We ran r²SCAN+rVV10 on orthorhombic Sr₂CaTe₃ in Immm, no. 71 and found that its stiffness coefficient c44 is 17.3 GPa, its stiffness coefficient c55 is 39.4 GPa and its stiffness coefficient c66 is 17.3 GPa. We ran r2SCAN on tetragonal ordered SrIn₀.₅Ga₀.₅ in P4/mmm, no. 123 and found that its logarithmic derivative of the magnetic moment with respect to volume is 8.14 and its bulk modulus (K) is 27.2 GPa. We ran r²SCAN+U on monoclinic Zn₂NiIrO₆ in P2₁/c, no. 14 and found that its compression modulus is 179 GPa. We ran r2SCAN on rhombohedral Sc₃Hf₅As₈ in R3̄m, no. 166 and found that its NN Hf–As separation is 2.70 Å and its NN Sc–As separation is 2.71 Å. When Cs2NaAs in P63/mmc is calculated with r²SCAN+rVV10 shifted to the HSE06 gap, the calculated onset–gap separation (E_onset − E_gap) is 0.32 eV, the direct absorption edge (α = 10 μm⁻¹) is 1.87 eV, the α_dir(589 nm) is 34 per μm and the theoretical maximum power conversion efficiency of a 0.5 μm thick solar cell from direct absorption is 22.4 %. When orthorhombic La₂Cu₃Zn₅ in Ibam, no. 72 is calculated with r2SCAN, the width of the hyperbolic region is 0.00 eV and the average interband ε₂ between 800 and 2500 nm is 54. When monoclinic Tl₃Sr₂US₆ in C2/m, no. 12 is calculated with r²SCAN+rVV10, the magnetic moment per atom is 0.00 μB per atom. We ran r2SCAN on hexagonal LaPdGa in P6̄2m, no. 189 and found that its absorption cross section per unit volume of a small sphere in water from 400 to 700 nm is 19 μm²/μm³ and its absorption cross section per unit volume of a small sphere in water from 700 to 1350 nm is 5.6 μm²/μm³. We ran r2SCAN on Ca2Ag3Sn5 in Cmc21 and found that its worst-axis ρ0λ is 41.7 ×10⁻¹⁶ Ω m². We ran HSE06 on monoclinic TlAl₂Br₈ in C2/m, no. 12 and found that its maximum magnitude of the atomic-sphere moment μ(Tl) is 0.28 μ_B. When cubic CrMnRuSi in F4̄3m, no. 216 is calculated with r2SCAN, the DOS at EF is 0.53 per eV per atom. When Y3RuGa3Sn2 in P-62m is calculated with r2SCAN, the electric field gradient Vzz at Y is 2.29 ×10²¹ V/m², the asymmetry parameter η of the Y EFG tensor is 0.24, the electric field gradient Vzz at Ru is 2.04 ×10²¹ V/m², the asymmetry parameter η of the Ru EFG tensor is 0.00, the Ru quadrupolar coupling constant CQ (absolute value) is 22.7 MHz and the highest NQR transition frequency for Ru is 6.82 MHz. When orthorhombic Fe₂IrCu in Cmmm, no. 65 is calculated with r2SCAN, the density of states at the Fermi energy including spin-orbit interaction is 0.53 per eV per atom and the E_coh (SOC) is 4.92 eV atom⁻¹. We ran r²SCAN+rVV10 on trigonal Cs₂KBi₂Cl₉ in P321, no. 150 and found that its electron mass m* in the basal (ab) plane is 0.83 mₑ and its electron effective mass along [001] is 1.1 mₑ. We ran r2SCAN on LiMnIrH6 in F-43m and found that its Mn-projected spin moment magnitude from a calculation with spin-orbit coupling is 4.25 μ_B. We ran r2SCAN on monoclinic Mg₂Ge₃O₈ in C2/m, no. 12 and found that its K/G is 2.50, its longitudinal sound velocity is 7.13 km s⁻¹, its speed of sound (transverse waves) is 3.64 km s⁻¹, its average acoustic velocity is 4.08 km s⁻¹, its Debye temperature (ΘD) is 558 K and its κph,min is 1.7 W/mK.